Relaxed structures from a DFT study of the reaction SiH2Cl2* → SiHCl2* + H* on Si-terminated MnP-type RhSi(011) (axes b < a < c) precovered with 4.4 PF3 per nm²

They can include metastable forms and reference structures, such as a clean host or a free molecule. Learned potentials proposed many of the starting structures, and made any amorphous part.

A slab (F21P7Rh48Si48), relaxed in rev-vdW-DF2 with the first 48 atoms held:
124
Lattice="13.2151 0 0 -5.5688 11.9845 0 0 0 25" pbc="T T F"
Si 12.645 1.027 6
Si 5.431 1.414 6
Si 7.949 4.023 6
Si 0.735 4.41 6
Si 3.253 7.019 6
Si 9.255 7.406 6
Si -1.443 10.016 6
Si 4.559 10.403 6
Rh 10.353 0.718 6.726
Rh 1.421 2.201 6.726
Rh 5.657 3.714 6.726
Rh 9.94 5.197 6.726
Rh 0.961 6.71 6.726
Rh 5.244 8.194 6.726
Rh -3.735 9.707 6.726
Rh 0.548 11.19 6.726
Rh 3.475 0.243 6.992
Rh 7.711 1.756 6.992
Rh -1.221 3.239 6.992
Rh 3.015 4.752 6.992
Rh 7.298 6.235 6.992
Rh -1.681 7.748 6.992
Rh 2.602 9.231 6.992
Rh 6.838 10.744 6.992
Si 3.701 2.543 7.718
Si 9.702 2.93 7.718
Si -0.995 5.539 7.718
Si 5.006 5.926 7.718
Si 7.524 8.535 7.718
Si 0.31 8.922 7.718
Si 2.828 11.531 7.718
Si -4.386 11.918 7.718
Si 0.161 2.173 8.795
Si 6.162 2.559 8.795
Si 8.68 5.169 8.795
Si 1.466 5.556 8.795
Si 3.984 8.165 8.795
Si -3.23 8.552 8.795
Si -0.712 11.161 8.795
Si 5.289 11.548 8.795
Rh 6.848 0.35 9.521
Rh 11.084 1.863 9.521
Rh 2.152 3.346 9.521
Rh 6.388 4.859 9.521
Rh -2.544 6.343 9.521
Rh 1.692 7.856 9.521
Rh 5.975 9.339 9.521
Rh -3.004 10.852 9.521
Rh 4.211 1.403 9.723
Rh 8.456 2.914 9.724
Rh -0.479 4.4 9.734
Rh 3.748 5.914 9.733
Rh 8.034 7.394 9.726
Rh -0.938 8.902 9.73
Rh 3.344 10.392 9.742
Rh 7.58 11.9 9.727
Si 9.168 0.681 10.491
Si 1.886 1.109 10.52
Si 4.427 3.704 10.461
Si 10.413 4.097 10.524
Si -0.23 6.674 10.522
Si 5.709 7.096 10.525
Si 8.28 9.666 10.505
Si 1.024 10.079 10.517
Si 5.598 0.44 11.599
Si 11.741 0.776 11.62
Si 0.913 3.457 11.642
Si 7.053 3.782 11.608
Si 9.41 6.451 11.616
Si 2.32 6.785 11.65
Si 4.719 9.428 11.632
Si -2.364 9.756 11.61
Rh 3.306 0.175 12.219
Rh 7.735 1.559 12.179
Rh -1.391 3.185 12.23
Rh 7.134 6.18 12.213
Rh -1.672 7.562 12.227
Rh 6.858 10.555 12.216
Rh 3.014 4.589 12.264
Rh 2.424 9.169 12.255
Rh 5.027 2.617 12.466
Rh 0.688 1.169 12.82
Rh 0.319 5.603 12.82
Rh 4.508 7.146 12.848
Rh 8.865 8.591 12.831
Rh -0.208 10.175 12.823
Rh 4.158 11.572 12.798
Si 9.961 1.932 12.945
Rh 9.164 4.127 12.877
Si 2.758 2.349 13.017
Si 5.274 4.904 12.98
Si -2.028 5.344 13.003
Si 0.534 7.958 13.037
Si 6.54 8.341 13.015
Si -4.135 10.933 12.959
Si 1.826 11.36 12.984
P -0.79 10.651 14.914
P 0.275 1.103 15.013
P 8.4 3.86 14.966
P 0.439 5.197 15.006
P 4.112 7.061 15.039
P 9.189 8.085 14.97
P 4.291 11.159 14.979
F 5.219 0.09 15.446
F 8.079 2.395 15.487
F 7.059 4.517 15.501
F -2.269 10.68 15.495
F 8.5 6.821 15.621
F -2.582 7.852 15.581
F 5.188 10.035 15.636
F -0.71 2.098 15.743
F 1.337 4.081 15.672
F 3.619 5.72 15.724
F 7.421 11.753 15.701
F -0.898 4.894 15.804
F 3.138 8.05 15.788
F 2.952 10.846 15.773
F 10.315 0.38 15.894
F 1.536 1.321 15.944
F 0.897 6.413 15.91
F 5.384 7.271 15.958
F 8.679 9.14 16.026
F 9.353 4.276 16.15
F -0.143 9.792 16.073
